DFT results

formula, case, functional, remark, BE(Si 2p3/2) relative to E_vac of the surface prior to adsorption (single-line experimental calibration) [eV], XPS chemical shift of Si 2p3/2 from the substrate component [eV]
Cl-covered Si(100)-p(2×1) with all dimers doubly occupied (one Cl per dimer Si), "surface Si atom (bonded to 3 Si, and to F of the adsorbate; 3.3 Å below the adsorbate-free surface's top heavy atom) beside reacted ClF3 (split into Cl (on Si) and 3 × F (on Si)), coverage 0.85 per nm²", PBEsol ΔSCF on r²SCAN+rVV10 geometries, other products may be lower, 105.91, 0.90